DFT results

Task: estimate the PBEsol result for CaPbZr2O6 (P4mm).
Answer: average volume per atom 14.2 Å³/atom

Q: What does MACE-MPA-0 (machine-learned potential) give for TiO2-II (Pbcn) (+0.5% uniaxial strain along [001])?
A: The E(ε) − E(0) is 0.206 meV per atom and the longitudinal stress in uniaxial tension (+) or compression (−) is 1.223 GPa.

Task: estimate the PBE+D3 result for a two-dimensional crystal of Sn3S4Se2 (+1.5% uniaxial strain in its plane, at right angles to a shortest lattice vector).
Answer: E_vac − E_VBM 6.19 eV

Q: What does RPBE give for HfNbCl6 (Fm-3m)?
A: The E_form is -1.40 eV atom⁻¹.